First-principles data

* 3C-SiC, titanium-for-silicon substitution, neutral, defect concentration 1 × 10²⁰ cm⁻³: r²SCAN + T-matrix and Boltzmann transport (remark: this method missed its lab check) mean phonon-defect scattering rate from the mass change alone (2 THz) 0.035 ns⁻¹, mean phonon-defect scattering rate from the mass change alone (3 THz) 0.20 ns⁻¹, mean phonon-defect scattering rate from the mass change alone (4 THz) 0.80 ns⁻¹, mean phonon-defect scattering rate from the mass change alone (6 THz) 8.1 ns⁻¹, mean phonon-defect scattering rate from the mass change alone (8 THz) 55 ns⁻¹, mean phonon-defect scattering rate from the mass change alone (12 THz) 33 ns⁻¹